Simulation summary

Crystal & Symmetry & Case & Theory & Result & experiment \\
\hline
antifluorite Na₂S & - & - & GGA-PBEsol & B0 30 GPa & bulk modulus = 49.4 GPa (antifluorite, isothermal, literature value used as model input) \\
chalcopyrite AgAlS₂ & - & -1.2% biaxial strain parallel to (001) & PET-OMAD-S (machine-learned potential) & minimum optical phonon frequency ω_min at the Γ point (imaginary modes negative) 33.43 cm^-1; orientation-averaged phonon thermal conductivity at 300 K 1.129 W/(m K); lattice thermal conductivity perpendicular to the c axis at 300 K 1.121 W/(m K); κL along the c axis at 300 K 1.144 W/(m K); κl,avg (300 K, no isotope scattering) 1.133 W/(m K) & - \\
TiBr₂Cl & No. 1 & - & rVV10 & net magnetic moment μ 0.2 Bohr magnetons per atom & - \\
WAlS₄ & No. 65 & - & r²SCAN & V/N 19 Å3/atom & - \\
SrRuZnH6 & R3m & - & GGA-PBEsol & elastic stiffness constant C13 29.66 GPa; elastic stiffness constant C33 64.56 GPa; elastic stiffness constant C44 1.69 GPa; Poisson's ratio (Hill) 0.394 & - \\
Ta₃Zr₂CN₄ & No. 156 & - & SCAN & average DOS within approximately ±0.2 eV of the Fermi level 0.512 states/eV per atom & - \\
HfNb₂V₃N₆ & No. 149 & - & DFT-LDA & enthalpy of formation -1.4 eV/atom & - \\
In₅Ga₂As₃Sb₄ & No. 160 & - & r²SCAN & enthalpy of formation -0.3 eV/atom & - \\